Simulation summary

Crystal, Theory, Remark, Formation energy in the random phase approximation [eV/atom]
quaternary Heusler MnFeCoSi, the RPA on formation and cohesion (on r²SCAN's orbitals), from α-Mn and ferromagnetic hcp Co, -0.27